Computed values

- t-phase ZrO2 (space group P42/nmc) with 6.25 cation% Si, no applied stress, one SQS realization with cell contents Zr30Si2O64: r2SCAN+rVV10 (remark: this method missed its lab check) energy above the polar orthorhombic phase (Pca2_1) -41.4 meV per formula unit
- quartz (SiO2) [P3221], C–Ga defect pair (C_O–Ga_Si), charge 0, spin 1/2, about C1 symmetry, nucleus: Si with 3 O at 1.61 to 1.62 Å and 1 C at 1.83 Å, 1.83 Å from the atom with the most spin: DFT-HSE06 Voronoi spin population of the atom 0.030 electrons, PAW-sphere s spin population of the atom -0.005 electrons, p-projected spin magnetization within the atom's PAW sphere -0.001 electrons, d contribution to the site's PAW-sphere spin magnetisation 0.011 electrons
- surface step MoO2Br2* + SiCl3* → MoO2Br* + SiBrCl3* on the silicon-terminated (112) face of tetragonal MoSi2: harmonic transition-state theory on rev-vdW-DF2 (remark: this method missed its lab check on barriers; the surface itself rearranges; further bonds break past the saddle) log10 of the site-normalized backward rate constant in s⁻¹ at unit coverages, 300 °C 9.3
- RP-structured Sr3Ti2O7, I4/mmm, fully optimized at zero pressure, axes referred to the Ruddlesden-Popper aristotype, a ≤ b: r2SCAN+rVV10 unit-cell edge length a 3.891 Å, lattice constant b 3.891 Å, c-axis lattice constant 20.293 Å, formula unit volume V_fu 153.58 Å^3
- underdense amorphous InGaZnO4 of density 5.24 g/cm³, Ga atom (bonded to 4 O; 3.03 Å from the defect) at an O vacancy holding two H (charge 0; as two H on metals; the missing O was bonded to 2 In and 1 Ga; nearest metals Ga at 1.8 Å, In at 2.3 Å, In at 2.4 Å, Ga at 3.2 Å and Ga at 3.4 Å): DFT-r2SCAN (remark: such values missed their lab check; a learned potential made the glass) C_Q (e²qQ/h) of ⁷¹Ga -17.7 MHz, asymmetry η_Q of the quadrupole coupling tensor 0.27
- Si–N bond cleavage by aqueous HF2⁻ in the silicon nitride cluster model Si(NH2)(OH)2-NHSiH3, 1 M etchant, 3 more waters treated explicitly, associative channel: PBE0-D3(BJ)/SMD//B3LYP-D4 (remark: this method missed its lab check) Gibbs free energy of the product complex relative to the separated reactants at 25 °C -41.1 kJ mol⁻¹
- regular Si-N bond near the interface of nitrided SiO2 on Si(001), 1.5 Å into the amorphous SiO2 from interface 1, total charge 0, reaction: Si-N + H2 → Si-H + H-N: r2SCAN + transition-state theory with a kT/h prefactor (remark: one path at one site in one model; may include a change elsewhere in the stack; the reactants have a lower arrangement; not checked against measurements) log10(k_forward [s⁻¹]), ZPE included, at 125 °C -11.5, log10(k_forward [s⁻¹]), ZPE included, at 400 °C -1.3
- amorphous In-Ga-Zn oxide (In:Ga:Zn = 2:2:1), Zn atom (bonded to 5 O; to 4 O without the defect; 3.27 Å from the defect) at interstitial H (charge -1; as H on metal; nearest metals Zn at 1.6 Å, In at 1.9 Å, In at 3.0 Å, Zn at 3.3 Å and Zn at 3.3 Å): HSE06 on r2SCAN geometries (remark: such values missed their lab check; a learned potential made the glass; usually not the lowest form at this charge; includes a lasting rearrangement of the glass) nuclear quadrupole coupling constant C_Q of ⁶⁷Zn -28.2 MHz
- a free-standing (101) film of 5 cation layers cut from tetragonal (P42/nmc) ZrO2, indexed on a 3.6 × 3.6 × 5.2 Å cell, with 2 H2O taken up on each face per 45 Å² cell: r2SCAN+rVV10 (remark: not checked against measurements; sensitive to the arrangement of H; the k-mesh can miss a band edge) VBM depth below the mean vacuum level of the two faces 6.88 eV, electron affinity averaged over both surfaces 2.23 eV, computed E_gap (counting any surface states) 4.65 eV
- alpha-Si3N4, interstitial Cr atom (Cr_i): DFT-r2SCAN nearest-neighbour Cr–N distance, charge state +3 2.06 Å, nearest-neighbour Cr–N distance, charge state +2 2.14 Å, nearest-neighbour Cr–N distance, charge state +1 2.26 Å, nearest-neighbour Cr–N distance, charge state -1 2.33 Å, nearest-neighbour Cr–N distance, charge state -3 2.23 Å
- amorphous HfO2 with 6.7 OH per nm², reaction OH* + BuNH2 → C4H10N* + H2O (BuNH2 = butylamine), 1.19 nm² cell, gas at 10 Pa: transition-state theory on HSE06-D3(BJ)//r2SCAN+rVV10 (remark: not checked against measurements; one patch of a glass that a learned potential made) E_A (Arrhenius) for volatile product desorption at 250 °C 0.79 eV, log10 k_des (k_des in s⁻¹) for the gaseous product at 250 °C 9.1
- Er-substituted wurtzite GaN (4.17% cation-site substitution), zero stress, one Ga46Er2N48 special quasirandom structure (SQS), single-domain: DFT-r2SCAN (remark: not checked against measurements) stiffness coefficient C11 341 GPa, stiffness coefficient C12 131 GPa, stiffness coefficient C13 101 GPa, stiffness coefficient C33 366 GPa, stiffness coefficient C44 91 GPa
- amorphous multicomponent oxide with In, Ga and Zn cations in a mole ratio of 3:1:1, O atom (bonded to 1 In, 1 Ga and 1 Zn; 3.91 Å from the defect) at an O vacancy holding one H (charge +1; as H on metal; the missing O was bonded to 3 In; nearest metals In at 2.1 Å, In at 2.1 Å, In at 2.1 Å, Ga at 3.5 Å and In at 3.8 Å): DFT-r2SCAN (remark: such values missed their lab check; a learned potential made the glass) ¹⁷O quadrupolar coupling constant C_Q 4.03 MHz, asymmetry η_Q of the quadrupole coupling tensor 0.56
- Pd [Fm-3m], S diffusing interstitially: DFT-r2SCAN (remark: not checked against measurements; run without spin, though r2SCAN would give the crystal moments) activation barrier for 3D migration neglecting zero-point vibrational energy 1.10 eV, 3D migration energy barrier E_m with zero-point correction 1.08 eV
- gas-phase reaction (CH3)3CNH2 → CH3C(CH3)CH3 + NH2: r2SCAN-D4//PBE0-D3(BJ) (remark: not checked against measurements) 298 K enthalpy of reaction 316.9 kJ mol⁻¹
- pristine TiN(100), reaction [C4H7O]* + Ru(EtCp)(dmpd) → dmpd* + [C4H7O]Ru(EtCp)* (Ru(EtCp)(dmpd) = (2,4-dimethylpentadienyl)(ethylcyclopentadienyl)ruthenium) at a full inhibitor layer of butanal (bound by butanal → C4H7O* + ½ H2; 5.6 per nm²), less one molecule per cell,, 1.78 nm² surface unit cell, gas-phase pressure of 10 Pa: transition-state theory on rev-vdW-DF2//r2SCAN+rVV10 (remark: not checked against measurements; a structure isn't fully relaxed; from a constrained structure, not a true saddle; the final products' energy is unknown; with estimated vibrations) log10 of the net rate per site in s⁻¹ at 150 °C, for this reaction in the absence of competing ones -55.5, log10 of the net rate per site in s⁻¹ at 250 °C, for this reaction in the absence of competing ones -45.2, log10 of the net rate per site in s⁻¹ at 350 °C, for this reaction in the absence of competing ones -38.1